DFT results

Task: estimate the hybrid DFT (HSE06) result for tetragonal Rb4IO5 [I4].
Answer: largest absolute integrated magnetization in any O atomic sphere 0.17 Bohr magnetons

Task: estimate the hybrid DFT (HSE06) result for orthorhombic CdCoAsO5H [Pnma].
Answer: largest absolute integrated magnetization in any Co atomic sphere 2.59 Bohr magnetons

Q: What does hybrid DFT (HSE06) give for rhombohedral Mn(SO4)2 (manganese disulfate) [R3]?
A: The largest absolute integrated magnetization in any Mn atomic sphere is 2.79 Bohr magnetons.

Task: estimate the hybrid DFT (HSE06) result for triclinic C18H28CuN6O10 [P-1].
Answer: largest absolute integrated magnetization in any Cu atomic sphere 0.70 Bohr magnetons

Task: estimate the hybrid DFT (HSE06) result for monoclinic Ca2Na3TeO6 [C2/m].
Answer: largest absolute integrated magnetization in any Te atomic sphere 0.13 Bohr magnetons and largest absolute integrated magnetization in any O atomic sphere 0.12 Bohr magnetons

Task: estimate the hybrid DFT (HSE06) result for orthorhombic ZnNiMoO9P2 [Pnma].
Answer: largest absolute integrated magnetization in any Ni atomic sphere 1.71 Bohr magnetons and largest absolute integrated magnetization in any Mo atomic sphere 1.01 Bohr magnetons

Task: estimate the hybrid DFT (HSE06) result for monoclinic PtNi2F8 [C2/m].
Answer: largest absolute integrated magnetization in any Ni atomic sphere 1.75 Bohr magnetons

Task: estimate the hybrid DFT (HSE06) result for monoclinic Mn4CaO6 [P21].
Answer: largest absolute integrated magnetization in any Mn atomic sphere 4.11 Bohr magnetons

Task: estimate the hybrid DFT (HSE06) result for triclinic WPb2F8 [P-1].
Answer: largest absolute integrated magnetization in any W atomic sphere 0.91 Bohr magnetons

Task: estimate the hybrid DFT (HSE06) result for trippkeite (copper(II) metaarsenite).
Answer: largest absolute integrated magnetization in any Cu atomic sphere 0.76 Bohr magnetons and largest absolute integrated magnetization in any O atomic sphere 0.11 Bohr magnetons

Task: estimate the hybrid DFT (HSE06) result for MnV2O5 [Cmcm].
Answer: largest absolute integrated magnetization in any Mn atomic sphere 3.99 Bohr magnetons and largest absolute integrated magnetization in any V atomic sphere 0.84 Bohr magnetons

Q: What does hybrid DFT (HSE06) give for Mn2O(PO4) [C2/c]?
A: The largest absolute integrated magnetization in any Mn atomic sphere is 4.16 Bohr magnetons.

Task: estimate the hybrid DFT (HSE06) result for cubic CeCs3F6 [Fm-3m].
Answer: largest absolute integrated magnetization in any Ce atomic sphere 0.93 Bohr magnetons

Q: What does hybrid DFT (HSE06) give for GaCrF5 [C2/c]?
A: The largest absolute integrated magnetization in any Cr atomic sphere is 3.12 Bohr magnetons.

Q: What does hybrid DFT (HSE06) give for BiCoRhO6 [P312]?
A: The largest absolute integrated magnetization in any Rh atomic sphere is 0.67 Bohr magnetons.

Q: What does hybrid DFT (HSE06) give for monoclinic Mn6(PO4)4·H2O [Cc]?
A: The largest absolute integrated magnetization in any Mn atomic sphere is 4.29 Bohr magnetons.

Q: What does hybrid DFT (HSE06) give for monoclinic RhCrO4 [P21/c]?
A: The largest absolute integrated magnetization in any Cr atomic sphere is 1.94 Bohr magnetons, the largest absolute integrated magnetization in any Rh atomic sphere is 0.48 Bohr magnetons and the largest absolute integrated magnetization in any O atomic sphere is 0.19 Bohr magnetons.

Task: estimate the hybrid DFT (HSE06) result for CaCoIrGe2 [I-4m2].
Answer: largest absolute integrated magnetization in any Co atomic sphere 1.57 Bohr magnetons

Q: What does hybrid DFT (HSE06) give for trigonal Mn3K6Br14 [P3]?
A: The largest absolute integrated magnetization in any Mn atomic sphere is 4.41 Bohr magnetons.

Q: What does hybrid DFT (HSE06) give for orthorhombic CuB4O7 (copper tetraborate) [Cmcm]?
A: The largest absolute integrated magnetization in any Cu atomic sphere is 0.79 Bohr magnetons.

Q: What does hybrid DFT (HSE06) give for monoclinic C16H14CuN8 [P21/c]?
A: The largest absolute integrated magnetization in any Cu atomic sphere is 0.70 Bohr magnetons.

Task: estimate the hybrid DFT (HSE06) result for monoclinic FeTa2Si2 [C2/m].
Answer: largest absolute integrated magnetization in any Fe atomic sphere 1.73 Bohr magnetons

Task: estimate the hybrid DFT (HSE06) result for triclinic RhNiSe6 [P-1].
Answer: largest absolute integrated magnetization in any Se atomic sphere 0.20 Bohr magnetons

Q: What does hybrid DFT (HSE06) give for Ag3BrCl4 [Cc]?
A: The largest absolute integrated magnetization in any Ag atomic sphere is 0.31 Bohr magnetons, the largest absolute integrated magnetization in any Br atomic sphere is 0.30 Bohr magnetons and the largest absolute integrated magnetization in any Cl atomic sphere is 0.18 Bohr magnetons.